AlInGa2O6 [R3, no. 146], Hg at the Al position, 1 out of 4
functional: DFT (PBEsol)
net spin magnetization integrated over the cell: 1 μ_B
maximum site-projected spin moment: 0.187 μ_B

Hf2Si, slab cut parallel to the (101) plane, approximately 10 Å thick, with Al on the outermost Si sites
functional: DFT (LDA)
⟨dNN⟩: 2.689 Å
thickness between the outermost atoms: 8.569 Å
distance from a substituted site to the nearest host atom in the film: 2.737 Å

KTaO3 [Pm-3m], N substituting for O, 8.33% N
functional: DFT (r2SCAN)
computed largest eigenvalue gap in the neighborhood of the Fermi level: 1.577 eV
computed HOMO-LUMO energy gap ΔEHL: 0.000 eV
lab value: undoped KTaO3 (cubic perovskite, Pm-3m): band gap 3.65 eV (77 K, second of two analyses of same data, Faraday effect)

LiMgN [P4_2/mmc, no. 131], (101) facet, film 8.6 angstroms in thickness
functional: DFT (PBEsol)
electron affinity χ: 2.1 eV

ordered GaTe0.5Se0.5 [P6_3mc, no. 186], neutral Ga vacancy (next to 1 Ga and 3 Se), pure-element reservoirs, 72-atom supercell
functional: PBE+D3(BJ)
remark: doubtful
formation energy: 1.9 eV

ordered Al0.75Ga0.25P [P-43m, no. 215], neutral Al-on-P antisite, supercell size: 32 atoms
functional: DFT (PBEsol)
remark: doubtful
computed largest eigenvalue gap in the neighborhood of the Fermi level: 0.261 eV

AlIn3N4 [P63mc]
functional: PBE+D3(BJ)
remark: doubtful: it includes the strain energy of another functional's geometry
formation energy referenced to the P63mc phases of InN and AlN: 25.83 meV/atom

TiGeSi [F222, no. 22], (110) facet, film 6.3 angstroms in thickness
functional: PET-OMat-S (machine-learned potential)
surface energy: 1.5 J m-2

TlGaSe2 [I4/mcm, no. 140], (100) facet, film 3.9 angstroms in thickness
functional: DFT (LDA)
surface energy: 0.3 J m-2

ordered Hf0.5Zr0.5O2 [Cmmm, no. 65], neutral Zr vacancy, pure-element reservoirs, 24-atom supercell
functional: DFT (PBE)
remark: doubtful
formation energy: 16.5 eV

alpha-MgPd3 [I4/mmm], neutral Pd vacancy (site 2 of 3), 32-atom cell, Pd-rich
functional: MACE-MPA-0 (machine-learned potential)
formation energy: 1.3 eV

YTh3 [Pm-3m, no. 221], La at the Th position, 1 out of 24
functional: DFT (r2SCAN)
lattice constant a: 5.068 Å
mean distance between the dopant and its 12 nearest neighbours: 3.618 Å
lattice volume change on a per-atom basis: 0.393 %

MgAlInTiN4 [P3m1, no. 156], neutral N vacancy (next to 1 Al, 1 In and 3 Mg), supercell size: 32 atoms
functional: DFT (PBE)
remark: doubtful
net spin magnetization integrated over the cell: 0.042 μ_B
maximum site-projected spin moment: 0.013 μ_B

Pd2Ni3, slab cut parallel to the (100) plane, ~7 Å slab cut parallel to {211} of the cubic parent structure, with Au occupying the outermost Pd sites
functional: WC
density of states within about 0.2 eV of the Fermi energy: 1.629 states/eV per atom
DOS spin polarization near EF: -78.33 %
maximum site-projected spin moment: 0.759 μ_B

Hf2ZrS6 [C2/m]
functional: optB88-vdW
computed direct band gap: 0.996 eV

Zn4Cd4S4Se3Te [Pm]
functional: DFT (PBE)
average distance from Cd to its 4 nearest neighbors: 2.631 Å
average distance from Zn to its 4 nearest neighbors: 2.471 Å